Computed values

* InN3PY3 [P4/mmm]: PBEsol (remark: doubtful: the cell and its end members may not have kept one structure) energy of mixing from Y3InN4 and Y3InP4 in the Pm-3m structure 263.8 meV/atom